Compound; System; Method; d(Mo–H) of the breaking bond [angstrom]; Mayer bond order of the breaking Mo–H bond; d(H–F) of the breaking bond [angstrom]; Mayer bond order of the breaking H–F bond; Length of the forming Mo–F bond [angstrom]; MBO of the forming Mo–F bond
transition state of the gas-phase protolysis MoHCp2F + HF → MoCp2F2 + H2; singlet-state reaction; ωB97X-D3(BJ); 2.34; 0.24; 1.59; 0.09; 2.62; 0.32